Simulation summary

Compound; Space group; Case; Theory; Work function [eV]
Ca2Au6Sb; P-3m1; (10-10) surface; r2SCAN meta-GGA; 4.39
Sc5VRu6; Cmmm; (132) surface; r2SCAN meta-GGA; 4.09
Zr2MnFe3; P6_3/mmc, no. 194; (10-10) face; r2SCAN meta-GGA; 3.68
Li2PrGe2; I4/mmm, no. 139; (103) face; r2SCAN meta-GGA; 3.45